compound & case & functional & O-Hf-O bond angle [deg] \\
\hline
gaseous HfCp2(OH)2⁺ & doublet, cation of: bis(cyclopentadienyl)dihydroxohafnium & ωB97X-D3(BJ) & 102 \\